With PBE+U, we obtain for tetragonal EuZnSi2 (space group I4_1/amd) a formation energy of -0.31 eV per atom.